Calculated properties

2H-tantalum(IV) sulfide, 2D sheet, 1-layer by rev-vdW-DF2 => DOS near E$_F$ (about ±0.2 eV) 0.752 states/eV per atom
CoPt, (11-20) film, about 8 Å thick ({110} on the underlying cubic axes), with Ni for the outermost Co by PBE => magnetic moment per atom 0.97 μB/atom
Cd$_2$ZnS$_2$Se (11$\bar{2}$0) (P3m1, No. 156), film 8.3 angstroms in thickness by r2SCAN => E$_{vac}$ − E$_{VBM}$ 6.21 eV
ordered Ti$_{0.5}$Zr$_{0.5}$N (R$\bar{3}$m, No. 166), neutral titanium on the zirconium site ($\mathrm{Ti_{Zr}}$), 28-atom host supercell, chemical potentials taken from the elemental phases by PBE => defect formation energy 0.10 eV